Simulation summary

Within LAK on r2SCAN geometries, an O atom (of a hydroxyl; neighbours Ga at 1.93 Å (which has 6 O), In at 2.08 Å (5 O); H at 1.011 Å; 1.01 Å from the defect) at an O vacancy holding two H (charge +2; as one H on metal and a hydroxyl; the missing O was bonded to 2 In and 2 Ga; nearest metals Ga at 1.8 Å, Ga at 1.9 Å, In at 2.7 Å, In at 3.2 Å and Ga at 3.5 Å) in In-Ga-O in the amorphous phase (In:Ga at. ratio 2:1) (remark: such values missed their lab check; a learned potential made the glass; includes a lasting rearrangement of the glass) is found to have a ¹⁷O QCC (C_Q) of 5.70 MHz and an electric-field-gradient (EFG) asymmetry η of 0.38.
interstitial H near the interface of amorphous HfO2 on amorphous Al2O3 (5.8 Å into the amorphous HfO2 from interface 1, bonded to 1 O at charge +1, bonded to 3 Hf at charge -1, Fermi level at the VBM of amorphous HfO2, against H2 molecules) was studied in hybrid DFT (HSE06) (remark: one site in one model; its depth differs with its charge; not checked against measurements), where its E_form(q = -1) equals 4.86 eV.
Vacancy-assisted In migration in tantalum diboride (P6/mmm) (substitutional on the Ta site, paired with V_Ta) was studied in RPBE on r2SCAN geometries (remark: not checked against measurements), where its solute–vacancy binding energy (positive = attractive) equals 0.18 eV.
Within DFT (r2SCAN), an O atom (bonded to 1 Ga and 3 Zn; 3.00 Å from the defect) at interstitial H (charge -1; as a hydroxyl; nearest metals Zn at 2.3 Å, Zn at 2.5 Å, Zn at 2.5 Å, Zn at 2.6 Å and Zn at 2.9 Å) in amorphous In-Ga-Zn oxide (In:Ga:Zn = 1:1:4) (remark: such values missed their lab check; a learned potential made the glass; metals trap two of the electrons, and in HSE06 such forms are almost never as stable as charge +1; includes a lasting rearrangement of the glass) is found to have a ¹⁷O QCC (C_Q) of 2.85 MHz and an electric-field-gradient (EFG) asymmetry η of 0.51.
Within hybrid DFT (HSE06), a Rh substitutional on Hf in ordered Hf0.5Zr0.5O2 (Pc) (polar orthorhombic phase, Hf and Zr in alternate (001) planes, charge +1, spin 1, about C1 symmetry, nucleus: O with 1 Rh at 2.04 Å, 2 Zr at 2.14 to 2.27 Å and 1 Hf at 2.40 Å, 2.04 Å from the atom with the most spin) is found to have a PAW-sphere p spin population of the atom of 0.063 electrons.
The H interstitial next to a B substitutional on C in zinc-blende silicon carbide (3C polytype, charge +1, spin 1/2, about C2v symmetry, nucleus: Si with 1 H at 1.72 Å, 3 C at 1.84 to 1.89 Å and 1 B at 2.03 Å, 2.03 Å from the atom with the most spin, mean of 2 alike) was studied in DD-PBE0 on HSE06 geometries (remark: probably depends on the cell's size; the isotropic part lacks core polarization), where its ²⁹Si Fermi contact term equals 11.4 MHz and its A_dip(²⁹Si) (A∥ = A_iso + 2A_dip) equals -0.43 MHz.
Within r2SCAN+rVV10//rev-vdW-DF2, SiHCl3* → SiHCl2* + Cl* on I-precovered, Si-terminated TaSi2(10-12) (6.5 I/nm²) (lateral cell area: 1.53 nm²) (remark: not checked against measurements; the surface itself rearranges; an adsorbed state may be short-lived; the layer rearranges into a higher form than its reference, and a lower one may exist; the search may have missed a lower arrangement of the layer) is found to have a reaction energy for separately adsorbed reactants and products of 1.03 eV.
An O atom (neighbours Ga at 1.83 Å (which has 4 O), Ga at 1.85 Å (4 O), Zn at 2.14 Å (4 O); 3.19 Å from the defect) at an O vacancy (charge 0; the missing O was bonded to 1 In and 2 Zn; nearest metals Zn at 1.9 Å, Zn at 2.0 Å, Ga at 2.7 Å, In at 2.7 Å and Zn at 3.5 Å) in amorphous indium gallium zinc oxide with an atomic ratio of In:Ga:Zn = 1:1:2 (spectral broadening 1 eV, measured ZnO peak used as the energy calibration standard) was studied in r2SCAN with half a core hole (remark: such values missed their lab check; a learned potential made the glass), where its O K-edge absorption threshold (taken at a cross-section of 0.25 Mb) equals 532.36 eV, its O K-edge XAS intensity-weighted average energy (IWAE, 528–548 eV) equals 538.90 eV, its O K-edge XANES peak energy (peak 1 of 4) equals 534.8 eV, its O K-edge photoabsorption peak location (no. 2 of 4) equals 536.3 eV, its O K-edge XAS peak energy E_peak (3rd of 4) equals 539.3 eV and its oxygen K-edge absorption peak energy (4th of 4 peaks) equals 542.8 eV.
Within ωB97X-D3(BJ), the transition state of the gas-phase oxidative addition Mo(C6H6)(CO)2 + CH3OH → MoH(C6H6)(CH3O)(CO)2 (singlet path) is found to have an imaginary-mode wavenumber (magnitude) of 1045 1/cm, a d(C–H) of the additional bond between the reactants of 1.83 Å, a C-H MBO (additional reactant–reactant bond) of 0.15 and a Hirshfeld partial charge summed over the first reactant's atoms of 0.23 e.
Within DFT (r2SCAN), Ti substituting for Al at the coincidence interface of Al3Sc(111) with Ta-terminated WC-type TaN(0001) (one solute atom per 0.87 nm², matched at 1:4 surface cells, rotated by 0°, TaN strained by -1.6% and -1.6%) (remark: not checked against measurements; an idealized interface, with no sites tried inside the TaN) is found to have an E_seg,min (from a substitutional site in bulk Al3Sc, negative if bound) of 0.08 eV.
A N substitutional on O in anatase titanium dioxide (spin-polarized, total moment 0 μB at charge state +1 and 1 μB at charge state 0, not the lowest-energy structure but a metastable one at charge state +1) was studied in DFT (r2SCAN) (remark: one charge is never the lowest (negative U); a lower electronic state was found; the host itself traps this carrier about as well; this method missed its lab check), where its (1+/0) defect level above the top of the valence band equals 0.04 eV and its (1+/0) defect level below the bottom of the conduction band equals 2.49 eV.
Within a mean-field microkinetic model on r2SCAN+rVV10//rev-vdW-DF2 (worse than guessing on published processes), the thermal ALD cycle Ir(CH2CHCH2)3 / purge / NH3 / purge for Ir on Ir(100) (doses: 10 Pa for 2 s then 100 Pa for 10 s, with 5 s purges) (remark: this model missed its lab check; the model has no sink for the precursor's carbon, so any that stays limits growth; saturation is unsure, as dense layers rebuild the surface; self-limited growth) is found to have a net Ir deposition per ALD cycle at 400 °C of 0.20 atoms/nm².